{"formula": "Pd2B", "sg": "I4/mcm, no. 140", "xc": "LDA", "formation energy from the elements [eV per atom]": -0.14}
{"formula": "Eu4AgAs", "sg": "Cmmm, no. 65", "xc": "SOGGA", "remark": "doubtful: it includes the strain energy of another functional's geometry", "formation energy from the elements [eV per atom]": -0.50}
{"formula": "VGaFe2", "sg": "P4/mmm, no. 123", "xc": "RPA@r2SCAN", "formation energy from the elements [eV per atom]": -0.21}
{"formula": "Ga4GeAs2Se", "sg": "I-42m, no. 121", "xc": "HSE06", "formation energy from the elements [eV per atom]": -0.41}
{"formula": "Ru2AlSi2", "sg": "P-3m1, no. 164", "xc": "HSE06", "formation energy from the elements [eV per atom]": -0.52}
{"formula": "CaPb3Se4", "sg": "Cmmm, no. 65", "xc": "PET-MAD-S 1.6 (machine-learned potential)", "formation energy from the elements [eV per atom]": -1.08}
{"formula": "Ag3SbTe4", "sg": "I-42m, no. 121", "xc": "r2SCAN+D3(BJ)", "formation energy from the elements [eV per atom]": -0.01}
{"formula": "MgTa2Zr", "sg": "P4mm, no. 99", "xc": "LDA", "formation energy from the elements [eV per atom]": 0.19}